DFT results

- Te4As3PSe2 (space group Cm): SCAN+rVV10 (remark: doubtful: the cell and its end members may not have kept one structure) mixing enthalpy with respect to R-3m Te2As2Se and R-3m Te2P2Se 0.795 meV atom⁻¹